compound & case & functional & remark & result \\
\hline
AlN(0001), with OH on three in four of the top Al atoms and H2O on the rest & Cl atom (in ClH2Si; bonded to Si; accepting 2 H bonds from O) of reacted SiH2Cl2 (split into ClH2Si (on O) and Cl (with no bond to the surface)), coverage 1.00 per nm² & r2SCAN on r2SCAN+rVV10 geometries & the slab has an unscreened polarization field; the surface is metastable, as it has a lower form; other products may be lower & Bader atomic charge q(Cl) in the electronic ground state -0.76 e; Bader charge of Cl with the core hole (hole charge included) 0.01 e; Bader electron gain ΔN of the adsorbate in response to core ionization (overestimates the transferred charge) 0.14 \\
bare NiSi(010), in the setting Pnma, whose b is the shortest axis & Cl atom (bonded to Si, and to Ni of the surface) of intact adsorbed SiMe2Cl2, coverage 0.89 per nm² & r2SCAN on r2SCAN+rVV10 geometries & the thin slab distorts; the surface is metastable, as it has a lower form; at best metastable, as a reacted form is lower & Bader atomic charge q(Cl) in the electronic ground state -0.75 e; Bader charge of Cl with the core hole (hole charge included) -0.11 e; Bader electron gain ΔN of the adsorbate in response to core ionization (overestimates the transferred charge) 0.33 \\
low-cristobalite SiO$_2$(101) covered with NH$_2$ at an areal density of 4.9 nm⁻² & Cl atom (in Cl5Si2; bonded to Si; one of 5 alike) of the adsorbed product of the step N-H* + Si2Cl6 → N-Si(SiCl3)Cl2* + HCl (SiCl3 = trichlorosilyl), adsorbed at a surface density of 0.61 × 10¹⁴ per cm² & r2SCAN on r2SCAN+rVV10 geometries & one of several forms of this termination; the surface is metastable, as it has a lower form; the product may have lower forms & Bader atomic charge q(Cl) in the electronic ground state -0.74 e; Bader charge of Cl with the core hole (hole charge included) 0.02 e; Bader electron gain ΔN of the adsorbate in response to core ionization (overestimates the transferred charge) 0.11; peak-to-peak variation of the initial-state chlorine 2p3/2 shift among like atoms 0.23 eV \\